Simulation summary

When a two-dimensional crystal of BiSnSbTe4 (biaxial in-plane strain ε = -1%) is calculated with DFT-PBE, the valence band maximum below the vacuum level is 4.8 eV.

When a sheet of InGaS2 is calculated with PBE0@PBE (remark: doubtful), the valence band maximum below the vacuum level is 7.1 eV.

We ran PBE+SOC on a two-dimensional crystal of GaSe (uniaxially strained in-plane by +1.5%, normal to a shortest lattice vector) and found that its valence band maximum below the vacuum level is 5.8 eV.

When a sheet of ZrSSe is calculated with PBEsol+SOC, the valence band maximum below the vacuum level is 5.7 eV.

We ran DFT-PBE on a two-dimensional crystal of ordered H2Mg0.5Cd0.5O2 (biaxial in-plane strain ε = +4%) and found that its valence band maximum below the vacuum level is 4.3 eV.

We ran HSE06@PBE on a sheet of BiSbS3 and found that its valence band maximum below the vacuum level is 6.2 eV.

When a two-dimensional crystal of ordered PtSe0.25S1.75 is calculated with DFT-PBE (remark: doubtful), the valence band maximum below the vacuum level is 6.3 eV.

We ran RPBE on a two-dimensional crystal of ordered GeTe0.5Se0.5 (uniaxial ε = -1% along the shortest lattice translation) (remark: doubtful) and found that its valence band maximum below the vacuum level is 4.2 eV.

We ran DFT-PBEsol on a two-dimensional crystal of ordered In0.5Ga0.5S0.25Se0.75 (remark: doubtful) and found that its valence band maximum below the vacuum level is 6.0 eV.

When a sheet of WS2 is calculated with DFT-r2SCAN, the valence band maximum below the vacuum level is 5.9 eV.

When a two-dimensional crystal of ordered Sn0.5Ge0.5Se (biaxial in-plane strain ε = +2%) is calculated with DFT-PBEsol (remark: doubtful), the valence band maximum below the vacuum level is 4.8 eV.

We ran DFT-r2SCAN on a two-dimensional crystal of ordered WSe1.5Te0.5 (uniaxially strained in-plane by +2.25%, normal to a shortest lattice vector, remaining dimensions unchanged) (remark: doubtful) and found that its valence band maximum below the vacuum level is 5.4 eV.

We ran DFT-PBE on a two-dimensional crystal of GaTe (biaxial in-plane strain ε = +2%) and found that its valence band maximum below the vacuum level is 5.2 eV.

We ran rSCAN on a two-dimensional crystal of ScSbS3 (remark: doubtful) and found that its valence band maximum below the vacuum level is 6.9 eV.

We ran DFT-PBE on a sheet of W2Mo2S7Se (+1% biaxial strain in its plane) (remark: doubtful) and found that its valence band maximum below the vacuum level is 5.6 eV.

We ran revTPSS on a two-dimensional crystal of As (uniaxially strained in-plane by +2%, normal to a shortest lattice vector) and found that its valence band maximum below the vacuum level is 4.5 eV.

We ran DFT-HSE06 on a two-dimensional crystal of ordered SnS0.5Se0.5 and found that its valence band maximum below the vacuum level is 4.4 eV.

We ran HSE06@PBE on a sheet of InSe (-0.75% biaxial strain in its plane) and found that its valence band maximum below the vacuum level is 6.5 eV.

When a two-dimensional crystal of ordered SnGePI0.5Br0.5 (biaxial in-plane strain ε = -1.5%) is calculated with DFT-PBEsol (remark: doubtful), the valence band maximum below the vacuum level is 5.1 eV.

We ran WC on a two-dimensional crystal of BiSc2SbSe4Te2 (biaxial in-plane strain ε = +1%) (remark: doubtful) and found that its valence band maximum below the vacuum level is 4.5 eV.

When a two-dimensional crystal of Bi2OSe2 is calculated with DFT-r2SCAN, the valence band maximum below the vacuum level is 5.3 eV.

We ran DFT-r2SCAN on a two-dimensional crystal of ZnH2O2 and found that its valence band maximum below the vacuum level is 4.0 eV.

When a two-dimensional crystal of SnO (uniaxial ε = +1% along the shortest lattice translation) is calculated with DFT-PBE, the valence band maximum below the vacuum level is 5.2 eV.

When a two-dimensional crystal of ordered PtS0.5Se1.5 is calculated with DFT (LDA) (remark: doubtful), the valence band maximum below the vacuum level is 5.9 eV.

When a two-dimensional crystal of SnSe2 (uniaxially strained in-plane by +2.4%, normal to a shortest lattice vector) is calculated with WC, the valence band maximum below the vacuum level is 6.0 eV.

When a two-dimensional crystal of CuI (uniaxially strained in-plane by -3%, normal to a shortest lattice vector) is calculated with PBEsol+D3(BJ), the valence band maximum below the vacuum level is 4.5 eV.

When a two-dimensional crystal of ZrPtSSe3 (biaxial in-plane strain ε = +1.5%) is calculated with DFT-PBE (remark: doubtful), the valence band maximum below the vacuum level is 5.6 eV.

When a two-dimensional crystal of InBi2SbTe6 (biaxial in-plane strain ε = +2%) is calculated with DFT-HSE06 (remark: doubtful), the valence band maximum below the vacuum level is 5.6 eV.

We ran RPBE on a sheet of YOCl (on the lattice of BiOCl) and found that its valence band maximum below the vacuum level is 7.7 eV.

When a two-dimensional crystal of AuBr is calculated with DFT-PBEsol, the valence band maximum below the vacuum level is 5.9 eV.

We ran DFT-PBEsol on a two-dimensional crystal of AlBAs2 (in the AlBP2 lattice) and found that its valence band maximum below the vacuum level is 4.9 eV.

We ran PBE0@PBE on a two-dimensional crystal of SnPbO2 (remark: doubtful) and found that its valence band maximum below the vacuum level is 6.6 eV.